- initial complex of RuHCl(CO)3 with BH3 on the gas-phase ligand-exchange pathway to RuH2(CO)3 + BH2Cl, spin singlet: ωB97X-D3(BJ) distance between the Ru and Cl atoms whose bond is broken in the reaction 2.36 Å, Mayer bond index of the Ru-Cl bond that the reaction cleaves 0.91, distance between the B and H atoms whose bond is broken in the reaction 1.28 Å, Mayer bond index of the B-H bond that the reaction cleaves 0.71, distance between the Ru and H atoms that become bonded in the reaction 1.87 Å, Ru-H Mayer bond order (bond formed by the reaction) 0.27